Simulation summary

crystal, space group, system, theory, K0 [GPa], measured
niobium carbide, Fm-3m, in the unit cell of HfC, DFT (PBEsol), 201, unstrained NbC (Fm-3m): bulk modulus = 300 GPa (ultrasonic)
Zn2HfSiO6, R3, -, SevenNet-l3i5+D3(BJ) (machine-learned potential), 218, -
InGa2Al2P5, R3m, -, PET-MAD-S 1.6 (machine-learned potential), 76, -
Co3ZnF8, P2/m, -, PET-OMat-S (machine-learned potential), 97, -